Compound, Space group, Theory, Elastic shear modulus [GPa], Tensile modulus [GPa]
ZnGa6SnAs8, F-43m, r2SCAN+rVV10, 44, 109
V2Tc, P-3m1, r²SCAN, 96, 254
HfNbC2, R-3m, r²SCAN, 208, 501
AcGe2, P6/mmm, r²SCAN, 14, 39